Simulation summary

1. orthorhombic Nb7C2N5 (space group No. 71), Immm-type order, 43% pairs of dissimilar atoms: MACE-MPA-0 (machine-learned potential) energy relative to the Immm order with 48% unlike pairs 21.47 meV/atom